Simulation summary

r²SCAN ΔSCF on r²SCAN+rVV10 geometries predicts that a surface Ru atom (bonded to O and 9 Ru, and to I of the adsorbate; 1.1 Å below the adsorbate-free surface's top heavy atom; one of 4 alike) beside reacted SiI4 (split into ISi (on O and Ru) and 3 × I (on Ru)) on Ru(0001) surface with a 1/4 ML p(2×2) oxygen adlayer in hcp hollow sites (coverage 0.99 per nm²) (remark: its lab check passed, but had no case like this; other products may be lower) has a core-level Ru 3d5/2 binding energy (from the Fermi level, calibrated to one measured line) of 280.02 eV, a core-level Ru 3d5/2 binding-energy shift (relative to the substrate's own line) of 0.03 eV, an initial-state part of the Ru 3d5/2 shift (relative to the substrate's own line) of 0.11 eV and a final-state (screening) part of the Ru 3d5/2 shift (relative to the substrate's own line) of -0.08 eV.